Computed values

Task: estimate the r2SCAN+rVV10 result for iridium (100) surface, bare before adsorption, with 0.9 × 10¹⁴ H atoms/cm² adsorbed (1.18 nm^2 surface supercell) (remark: from a provisional projection).
Answer: avg. ICOHP (Ir–Ir back bonds, intact), before modification, surface Ir binding 1 added H -1.62 eV and ICOHP_avg,after of retained Ir–Ir back bonds for surface Ir coordinated by 1 added H -1.52 eV